Calculated properties

| compound | space group | functional | result | expt. |
|---|---|---|---|---|
| (121)-oriented triclinic MnGa<sub>2</sub> surface | P-1, #2 | DFT-r2SCAN | vacuum work function 4.15 eV | - |
| cubic Cr<sub>23</sub>C<sub>6</sub> | Fm-3m, #225 | DFT-r2SCAN | E<sub>form</sub> 0.09 eV per atom | formation enthalpy -87.2 kcal/mol (298 K) |